DFT results

InMoO₃ in P2₁/m, no. 11 was studied in DFT-r2SCAN, where its volume equals 16 Å^3/atom.